Simulation summary

| formula | symmetry | theory | result | observed |
|---|---|---|---|---|
| MoWN4 | Pmmn | DFT-r2SCAN | density 9.81 g/cm³; cohesive energy 5.85 eV/atom | - |
| Ni2GeTe5 | P3m1 | r2SCAN+rVV10 | density 7.20 g/cm³; energy above competing phases 25 meV/atom; cohesive energy 3.48 eV/atom; states at Fermi level 0.45 per eV per atom | - |
| Gd2S3-type yttrium sesquioxide | - | DFT-r2SCAN | density 5.86 g/cm³; energy above competing phases 101 meV/atom; cohesive energy 7.12 eV/atom | Y2O3 (cubic, Ia-3): cohesive energy = 7.2726 eV per atom (0 K); Y2O3 (cubic, Mn2O3 type, Ia-3): density = 5.01 g/cm³ (X-ray cell dimensions) |
| Ga2Ti5N3 | R-3m | DFT-r2SCAN | density 5.72 g/cm³; energy above competing phases 13 meV/atom; cohesive energy 5.79 eV/atom; states at Fermi level 0.56 per eV per atom | - |
| NH4CrCl3 | Cc | r2SCAN+rVV10 | density 2.37 g/cm³; cohesive energy 3.38 eV/atom | - |
| Fe2SiO3Se | Pbcm | r2SCAN+rVV10 | density 4.71 g/cm³; energy above competing phases 125 meV/atom; cohesive energy 5.42 eV/atom | - |
| Sn2Sc2O5 | P21/c | r2SCAN+rVV10 | density 5.07 g/cm³; energy above competing phases 75 meV/atom; cohesive energy 6.04 eV/atom | - |
| FeTa4Si | P4/mcc | DFT-r2SCAN | density 13.99 g/cm³; energy above competing phases 43 meV/atom; cohesive energy 7.17 eV/atom; states at Fermi level 0.69 per eV per atom | - |